low-cristobalite SiO₂ (101) facet terminated by single silanols at 4.9/nm², O atom (in a molecule with no bond to the surface; bonded to C; accepting 2 H bonds from O) of intact adsorbed hexafluoroacetylacetone (enol), at a coverage of 0.61/nm² | r2SCAN ΔSCF on r2SCAN+rVV10 geometries (remark: not checked against measurements) | core-level O 1s binding-energy shift (relative to O bonded to C in gaseous Hhfac): 0.01 eV | initial-state part of the O 1s shift (relative to O bonded to C in gaseous Hhfac): 0.75 eV | final-state (screening) part of the O 1s shift (relative to O bonded to C in gaseous Hhfac): -0.74 eV
the gas-phase dissociative electron attachment e⁻ + SnF(OH)2 → SnF(OH)⁻ + OH | CCSD(T)//ωB97X-D3(BJ) (remark: not checked against measurements) | thermodynamic energy threshold E_thr at 0 K: 0.90 eV